| Formula | Space group | Theory | Result | measured |
|---|---|---|---|---|
| AlIn₃As₂Sb₂ | #25 | GGA-PBEsol | shear modulus (Hill average) 24.80 GPa; Young's modulus (Hill average) 64.11 GPa; Poisson's ratio (Hill average) 0.292; Vickers hardness (empirical estimate) 3.745 GPa; longitudinal speed of sound in a polycrystal 3.990 km/s; transverse speed of sound in a polycrystal 2.161 km/s | - |
| zinc zirconate (ZnZrO₃) | #62 | MACE-MPA-0 (machine-learned potential) | shear modulus (Hill average) 73.30 GPa; Young's modulus (Hill average) 192.2 GPa; Poisson's ratio (Hill average) 0.311; longitudinal speed of sound in a polycrystal 6.846 km/s; transverse speed of sound in a polycrystal 3.584 km/s; elastic Debye temperature 522.7 K | - |
| GaIn₃AsSb₃ | #6 | PET-MAD-S 1.6 (machine-learned potential) | shear modulus (Hill average) 23.64 GPa; Young's modulus (Hill average) 60.66 GPa; Poisson's ratio (Hill average) 0.283; Vickers hardness (empirical estimate) 3.570 GPa; longitudinal speed of sound in a polycrystal 3.732 km/s; transverse speed of sound in a polycrystal 2.054 km/s | - |
| AlRbS₂ | #84 | PET-OMat-S+D3(BJ) (machine-learned potential) | shear modulus (Hill average) 5.26 GPa; Young's modulus (Hill average) 13.60 GPa; energy relative to the Immm structure 51.03 meV/atom; Poisson's ratio (Hill average) 0.293; longitudinal speed of sound in a polycrystal 3.002 km/s; transverse speed of sound in a polycrystal 1.625 km/s | - |
| WCsSO₆ | #149 | PET-OMat-S (machine-learned potential) | shear modulus (Hill average) 23.50 GPa; Young's modulus (Hill average) 62.68 GPa; elastic constant C11 168.2 GPa; elastic constant C12 109.6 GPa; elastic constant C13 14.04 GPa; elastic constant C33 64.95 GPa | - |
| Lu3O4I | P4/mmm | GGA-PBEsol | shear modulus (Hill average) 26.39 GPa; Young's modulus (Hill average) 70.38 GPa; elastic constant C11 198.8 GPa; elastic constant C12 74.32 GPa; elastic constant C13 20.87 GPa | - |
| Ga₄InIrNd | #123 | SevenNet-l3i5 (machine-learned potential) | shear modulus (Hill average) 28.15 GPa; Young's modulus (Hill average) 76.42 GPa; elastic constant C11 142.1 GPa; elastic constant C12 52.35 GPa; elastic constant C13 71.08 GPa; elastic constant C33 129.3 GPa | - |
| lead sulfide (PbS) | #139 | LDA | shear modulus (Hill average) 37.19 GPa; Young's modulus (Hill average) 93.76 GPa; Poisson's ratio (Hill average) 0.260 | PbS (Fm-3m): shear modulus = 34.3 GPa (isotropic-solid value), Young's modulus = 70.2 GPa (300 K, from measured sound speeds, ultrasonic pulse-echo); PbS (rock salt, Fm-3m): Poisson's ratio = 0.28 (ultrasonic sound velocity) |
| Cd₂Pd | #12 | MACE-MPA-0 (machine-learned potential) | shear modulus (Hill average) 22.60 GPa; Young's modulus (Hill average) 61.57 GPa; Poisson's ratio (Hill average) 0.362; longitudinal speed of sound in a polycrystal 3.274 km/s; transverse speed of sound in a polycrystal 1.522 km/s; elastic Debye temperature 191.9 K | - |
| InCuGe₂O₆ | #146 | MACE-MPA-0 (machine-learned potential) | shear modulus (Hill average) 56.64 GPa; Young's modulus (Hill average) 149.0 GPa; elastic constant C11 285.5 GPa; elastic constant C12 129.0 GPa; elastic constant C13 71.94 GPa; elastic constant C33 162.8 GPa | - |
| Cu₄PbCdO₆ | #25 | SevenNet-0 (machine-learned potential) | shear modulus (Hill average) 23.10 GPa; Young's modulus (Hill average) 61.99 GPa; Poisson's ratio (Hill average) 0.342; longitudinal speed of sound in a polycrystal 3.746 km/s; transverse speed of sound in a polycrystal 1.836 km/s; elastic Debye temperature 257.6 K | - |
| ordered Ta₀.₅Nb₀.₅C | #187 | PET-OMAD-S (machine-learned potential) | shear modulus (Hill average) 160.1 GPa; Young's modulus (Hill average) 407.9 GPa; elastic constant C11 546.5 GPa; elastic constant C12 183.6 GPa; elastic constant C13 162.6 GPa; elastic constant C33 594.1 GPa | - |